{"compound": "Hf4N3", "space_group": "R-3m", "system": "spin-orbit: if heavy", "method": "the Boltzmann equation for a metal (r2SCAN, scaled by Ziman's formula, with PBEsol's spin-orbit correction)", "phonon-limited resistivity at 77 K from the Ziman formula (r2SCAN, including any spin-orbit correction) [μΩ·cm]": 4.31}
{"compound": "orthorhombic Al5 Cu5 Th2", "space_group": "Pmmm, No. 47", "method": "the Boltzmann equation for a metal (r2SCAN, scaled by Ziman's formula, with PBEsol's spin-orbit correction)", "phonon-limited resistivity at 77 K from the Ziman formula (r2SCAN, including any spin-orbit correction) [μΩ·cm]": 3.86}
{"compound": "rhombohedral C2 Hf1 Nb2", "space_group": "R-3m, No. 166", "system": "spin-orbit: if heavy", "method": "the Boltzmann equation for a metal (r2SCAN, scaled by Ziman's formula, with PBEsol's spin-orbit correction)", "phonon-limited resistivity at 77 K from the Ziman formula (r2SCAN, including any spin-orbit correction) [μΩ·cm]": 1.63}
{"compound": "rhombohedral Hf1 N2 Y1", "space_group": "R-3m, No. 166", "method": "the Boltzmann equation for a metal (r2SCAN, scaled by Ziman's formula, with PBEsol's spin-orbit correction)", "phonon-limited resistivity at 77 K from the Ziman formula (r2SCAN, including any spin-orbit correction) [μΩ·cm]": 0.95}
{"compound": "tetragonal Be4 Na1 Pt5", "space_group": "P4/mmm, No. 123", "method": "the Boltzmann equation for a metal (r2SCAN, scaled by Ziman's formula, with PBEsol's spin-orbit correction)", "phonon-limited resistivity at 77 K from the Ziman formula (r2SCAN, including any spin-orbit correction) [μΩ·cm]": 1.17}
{"compound": "orthorhombic Ba2 Pt3", "space_group": "Cmce, No. 64", "method": "the Boltzmann equation for a metal (r2SCAN, scaled by Ziman's formula, with PBEsol's spin-orbit correction)", "phonon-limited resistivity at 77 K from the Ziman formula (r2SCAN, including any spin-orbit correction) [μΩ·cm]": 8.99}
{"compound": "rhombohedral P1 Po1 Y2", "space_group": "R-3m, No. 166", "method": "the Boltzmann equation for a metal (r2SCAN, scaled by Ziman's formula, with PBEsol's spin-orbit correction)", "phonon-limited resistivity at 77 K from the Ziman formula (r2SCAN, including any spin-orbit correction) [μΩ·cm]": 5.40}
{"compound": "monoclinic Al2 Si4 W3", "space_group": "C2, No. 5", "method": "the Boltzmann equation for a metal (r2SCAN, scaled by Ziman's formula, with PBEsol's spin-orbit correction)", "phonon-limited resistivity at 77 K from the Ziman formula (r2SCAN, including any spin-orbit correction) [μΩ·cm]": 5.85}
{"compound": "trigonal C1 Hf1 In1 Nb1", "space_group": "P-3m1, No. 164", "method": "the Boltzmann equation for a metal (r2SCAN, scaled by Ziman's formula, with PBEsol's spin-orbit correction)", "phonon-limited resistivity at 77 K from the Ziman formula (r2SCAN, including any spin-orbit correction) [μΩ·cm]": 5.11}
{"compound": "Sc3PtCu2", "space_group": "P-3m1", "method": "the Boltzmann equation for a metal (r2SCAN, scaled by Ziman's formula, with PBEsol's spin-orbit correction)", "phonon-limited resistivity at 77 K from the Ziman formula (r2SCAN, including any spin-orbit correction) [μΩ·cm]": 8.76}
{"compound": "monoclinic Al1 Hg1 La1", "space_group": "C2/m, No. 12", "method": "the Boltzmann equation for a metal (r2SCAN, scaled by Ziman's formula, with PBEsol's spin-orbit correction)", "phonon-limited resistivity at 77 K from the Ziman formula (r2SCAN, including any spin-orbit correction) [μΩ·cm]": 12.09}
{"compound": "orthorhombic Hf1 Sc2 Se4", "space_group": "Cmmm, No. 65", "method": "the Boltzmann equation for a metal (r2SCAN, scaled by Ziman's formula, with PBEsol's spin-orbit correction)", "phonon-limited resistivity at 77 K from the Ziman formula (r2SCAN, including any spin-orbit correction) [μΩ·cm]": 12.74}